amorphous In-Zn-O with In:Zn = 1:1, O atom (neighbours In at 2.03 Å (which has 4 O), In at 2.23 Å (5 O), In at 2.30 Å (6 O), In at 2.32 Å (6 O)), pristine structure from quench run 6, 1 eV line broadening, absolute energy scale set by the measured peak of ZnO / LAK with a full core hole on r2SCAN geometries (remark: not checked against measurements; a learned potential made the glass) / O K-edge XAS peak cross-section (1st of 4 peaks) 0.70 Mb / O K-edge XAS intensity at the top of peak 2 of 4 (as a cross section) 0.73 Mb / oxygen K-edge X-ray absorption cross section at peak 3 of 4 0.57 Mb / O K-edge XAS peak cross-section (peak 4 of 4) 0.36 Mb
ZrC (space group Fm-3m, No. 225), (210) cleavage, cleaved between atomic layers 1.05 Å apart, each surface terminated by both Zr and C / r2SCAN / decohesion energy without relaxation at a separation of 1.4 Å beyond the equilibrium interplanar spacing 4.102 J/m² / decohesion energy without relaxation at a separation of 1.9 Å beyond the equilibrium interplanar spacing 4.996 J/m² / decohesion energy without relaxation at a separation of 2.6 Å beyond the equilibrium interplanar spacing 5.642 J/m² / decohesion energy without relaxation at a separation of 3.6 Å beyond the equilibrium interplanar spacing 5.977 J/m² / unrelaxed cleavage energy at full separation 6.100 J/m²
Ir(acac)3(ad) → Ir(CH3C(O)CHC(CH2)O)(acac)2(ad) + H(ad) at the iridium (100) surface, acac: acetylacetonate / r2SCAN+rVV10//rev-vdW-DF2 (remark: this method puts whole depositions too far uphill) / reaction energy with each species adsorbed separately -2.06 eV
freestanding (001)-oriented antipolar Pbca ZrO2 thin film with a thickness of 6 cation layers, indexed on a 10.1 × 5.3 × 5.1 Å cell, clean surfaces, 1 Si substituting for Zr per 53 Å² cell, dopants in the central layers / r2SCAN+rVV10 (remark: not checked against measurements) / Si substitution energy referenced to α-cristobalite (taken up) and monoclinic ZrO2 (given off) 2.135 eV per Si / magnitude of the doping-induced change in the vacuum-level step 0.26 eV
surface reaction Ru(CO)4(ads) → Ru(CO)3(ads) + CO(ads) on Ru(0001) at an initial CO coverage of 7.9 nm⁻², supercell area of 1.02 nm² / optB88-vdW//rev-vdW-DF2 (remark: the same calculation in rev-vdW-DF2 missed its lab check on clean surfaces' barriers; only an estimate, as no saddle converged; the clean surface's value is doubtful) / difference in gas-referenced transition-state energy between the covered and clean surfaces (covered − clean) 0.86 eV
amorphous HfO2/amorphous In3GaZn2O8 heterostructure, O atom (bonded to 1 Zn at 1.98 Å, 1 Hf at 2.01 Å and 1 In at 2.11 Å; 6.5 Å from the defect's centre; 0.7 Å into the amorphous In3GaZn2O8 from the interface) at an O vacancy with added 2 H (charge +4; 0.3 Å into the amorphous In3GaZn2O8 from the interface) in a stack / PBEsol ΔSCF on HSE06 geometries (remark: atoms' shifts narrowly missed their lab check; one small model of the interface; includes a wider rearrangement of the stack; the passivant doesn't stay bonded at the defect) / O 1s core-electron binding energy shift (ΔCEBE), zeroed at the interior average of the amorphous In3GaZn2O8 film without the defect 0.34 eV / ΔE_init(O 1s) relative to the mean binding energy inside defect-free a-In3GaZn2O8 0.37 eV / O 1s binding energy shift arising from final-state effects, relative to the average line inside the amorphous In3GaZn2O8 in the absence of the defect -0.03 eV
(2×1)-reconstructed Si(100) surface with each dimer atom capped by a single H, etch step (*Si)2(*SiH)SiBr + HBr(g) → (*Si)(*SiH)SiBr2 + *SiH (HBr breaking the Si-Si back bond), cell area 1.18 nm² / r2SCAN+rVV10 / post-reaction outward dipole of the simulation cell minus that of the pre-reaction surface (any gas-phase product excluded) -0.11 e Å
zinc-blende Si0.5Ge0.5, complex formed by an interstitial fluorine atom and an interstitial oxygen atom (F_i–O_i), an ordered alloy, charge 0, spin 1/2, about Cs symmetry, nucleus: O with 1 Si at 1.62 Å and 1 Ge at 1.86 Å, part of the defect, 2.61 Å from the atom with the most spin / DD-PBE0 on HSE06 geometries (remark: this charge is never the stable one; sensitive to the k-mesh) / ¹⁷O isotropic hyperfine coupling constant -47.4 MHz / anisotropic ¹⁷O hyperfine coupling constant b (A∥ = a + 2b) -4.00 MHz / e²qQ/h for ¹⁷O -5.32 MHz / spin-up minus spin-down electron count in the atom's Voronoi cell 0.039 electrons
MeOH adsorbed on bare Ag(111), coverage 0.87 per nm², intact / RPBE (remark: the same calculation in r2SCAN+rVV10 missed its lab check) / energy of adsorption, negative when adsorption is favorable -0.03 eV
the reaction WO2Cl2(g) + 2/3 NH3(g) → W(s) + 1/3 N2(g) + O2(g) + 2 HCl(g) / optB88-vdW//rev-vdW-DF2 (remark: this method missed its lab check, putting depositions too far uphill) / electronic reaction energy ΔEr 6.43 eV / Gibbs free energy of reaction at 200 °C and 1 bar partial pressure of each gas 5.22 eV / Gibbs free energy of reaction at 300 °C and 1 bar partial pressure of each gas 5.01 eV / Gibbs free energy of reaction at 400 °C and 1 bar partial pressure of each gas 4.80 eV
amorphous CaMgSi2O6, one He atom, at one cell's bottleneck, in a ring of 2 Ca, 1 Mg, 1 Si and 4 O atoms, centred 1.98 Å from the nearest atom of the undisturbed glass, closest contact He to Ca 2.15 Å / rev-vdW-DF2 on r2SCAN+rVV10 geometries (remark: not checked against measurements; a learned potential made the glass) / gas permeation barrier, taken as the maximum insertion energy along the easiest path through the glass with respect to the free gas 0.70 eV / bottleneck energy of the easiest diffusion path through the glass, relative to the most stable site 0.63 eV
monoclinic ZrO2 (space group P21/c), Ge on Zr's site next to Y on Zr's site, charge 0, spin 1/2, about C1 symmetry, nucleus: Zr with 7 O at 2.02 to 2.36 Å, 2.12 Å from the atom with the most spin / HSE06 (remark: a lower, rearranged state exists) / CQ(⁹¹Zr) -40.6 MHz / EFG asymmetry parameter η 0.62 / spin-up minus spin-down electron count in the atom's Voronoi cell -0.019 electrons / s-orbital spin population in the atom's PAW sphere -0.003 electrons / spin-up minus spin-down p occupation in the atom's PAW sphere -0.001 electrons / d contribution to the site's PAW-sphere spin magnetisation -0.014 electrons
supported Al_5 cluster on bare RuO2(110), most favorable lying-down configuration / PBEsol (remark: the slab's magnetism may be an artefact; the flat form isn't level) / smallest Al-Al separation within the cluster 2.62 Å / min. distance to a surface oxygen atom 1.84 Å / net Bader charge of the cluster 6.89 e / Hirshfeld net spin population N↑ − N↓ of the cluster 0.0 μB / cluster/support interaction energy with the isolated cluster kept at its adsorbed geometry (positive for attraction) 15.13 eV
the gas-phase abstraction Cu(P(CH3)3)(acac) + Cl → Cu(P(CH2)(CH3)2)(acac) + HCl, acac: acetylacetonate / transition-state theory with Eckart tunneling on PBE0-D3(BJ)//ωB97X-D3(BJ) (remark: not checked against measurements; overstated, as the saddle lies below the reactants; the pair may be trapped as a complex) / log₁₀ of the rate coefficient in cm³ molecule⁻¹ s⁻¹ at 100 °C in the high-pressure limit -9.4 / log₁₀ of the rate coefficient in cm³ molecule⁻¹ s⁻¹ at 200 °C in the high-pressure limit -9.3 / log₁₀ of the rate coefficient in cm³ molecule⁻¹ s⁻¹ at 300 °C in the high-pressure limit -9.3 / log₁₀ of the rate coefficient in cm³ molecule⁻¹ s⁻¹ at 400 °C in the high-pressure limit -9.3
cleavage of the Si-O bond of SiF2-O by HF with H3O⁺ in aqueous solution, ring SiF2O(SiH2O) (cluster model of strained SiO2), extra explicit H2O: 3, etchant: 1 mol/L, preassociated, mechanism: associative / ωB97M-V/SMD//B3LYP-D4 (remark: this method missed its lab check) / electronic complexation energy (reactant complex minus separated reactants) -21.7 kJ/mol / electronic energy change from the isolated reactants to the first TS (silicon–fluorine bond formation and hydrogen transfer) -18.5 kJ/mol / electronic energy of the adduct intermediate relative to the separated reactants -99.0 kJ/mol / electronic energy of TS2 (Si-O bond cleavage and H transfer) relative to the separated reactants -98.1 kJ/mol / electronic energy of the post-reaction complex with respect to the separated reactants -159.5 kJ/mol
α-Al2O3 (space group R-3c, No. 167), complex formed by a carbon-for-aluminum substitution and an aluminum vacancy (CAl–VAl), charge +2, spin 2, about C1 symmetry, nucleus: C with 3 O at 1.28 to 1.29 Å, part of the defect, 6.86 Å from the atom with the most spin / HSE06 (remark: the ground state is unsure) / ¹³C Fermi contact term a 0.01 MHz / dipolar part of the ¹³C hyperfine interaction, (A∥ − A_iso)/2 0.23 MHz / spin-up minus spin-down electron count in the atom's Voronoi cell 0.000 electrons